Calculated properties

K3Au3Sb2 (R-3m)
functional: DFT (LDA)
formation energy from the elements: -0.4 eV/atom